Computed values

| compound | system | functional | remark | polaron self-trapping energy [eV] |
|---|---|---|---|---|
| rock-salt strontium selenide | hole self-trapping | r²SCAN+rVV10 | no self-trapped carrier was found | 0.00 |